{"formula": "K₃Sm(PO₄)₂", "sg": "No. 11", "xc": "r²SCAN", "volume [Å³/atom]": 14.1}